## orthorhombic Co5Al (space group Amm2, No. 38), magnetic ordering: ferromagnetic
GGA-PBEsol results
formation energy: -0.1 eV/atom

## rhombohedral MgY2Ni9 (space group R3m, No. 160), +1.5% biaxial strain parallel to (10-10)
r²SCAN results
remark: doubtful
volume: 14 Å³/atom

## trigonal Mo2CrS2Se4 (space group P3m1, No. 156)
rVV10 results
remark: not the ground state; doubtful
lattice constant a: 3.273 Å
lattice constant c: 19.65 Å
density: 5.682 g/cm³
mean distance to the nearest neighbour: 2.492 Å

## rhombohedral MoAgCl6 (space group R-3, No. 148)
AM05 results
net magnetic moment: 0.1 μB/atom

## tetragonal HfTiRuFe (space group P4mm, No. 99)
PET-OMat-S (machine-learned potential) results
lowest optical phonon at the zone centre (negative if imaginary): 112.2 cm⁻¹

## rhombohedral UO2H2 (space group R-3m, No. 166)
r2SCAN+D3(BJ) results
formation energy: -1.6 eV/atom

## Ga8TeSe4S3 (space group P3m1)
PET-OMAD-S+D3(BJ) (machine-learned potential) results
bulk modulus: 36 GPa

## cubic GeF4 (space group I-43m, No. 217)
AK13 results
median energy of the optical transitions: 15.38 eV

## Zr4Cr3C2N5 (space group R3m)
GGA-PBEsol results
net magnetic moment: 0.4 μB/atom

## tetragonal Fe4TiSi3 (space group P4/mmm, No. 123), +1% biaxial strain parallel to (001)
HSE results
computed smallest direct gap: 1.064 eV

## monoclinic Fe2Co2Al7 (space group C2/m, No. 12)
EAM (force field) results
shear modulus (Hill average): 22.95 GPa
Young's modulus (Hill average): 63.28 GPa
Poisson's ratio (Hill average): 0.379
longitudinal speed of sound in a polycrystal: 5.304 km/s
transverse speed of sound in a polycrystal: 2.345 km/s
elastic Debye temperature: 318.6 K

## orthorhombic Y3TaO7 (space group Cmcm, No. 63), -3% biaxial strain parallel to (010)
PET-OMat-S (machine-learned potential) results
energy relative to the unstrained cell: 24.65 meV/atom
mean in-plane stress, positive in tension: -10.18 GPa

## rhombohedral Ge7S6Se (space group R-3, No. 148)
GGA-PBEsol results
volume: 19 Å³/atom

## CoGa2SSe3 (space group P1)
TASK results
remark: not the ground state; doubtful
mean electron effective mass: 1.97 m_e

## tetragonal OsPt6Ni (space group P4/mmm, No. 123)
PET-OMat-S (machine-learned potential) results
volume: 15 Å³/atom

## cubic U3Sb4 (space group I-43d, No. 220)
GGA-PBEsol results
largest spin moment on one atom: 1.854 μB
measured: ordered moment 1.72 μB (Th3P4 type, for U, U1-4 sites, net moment along [001])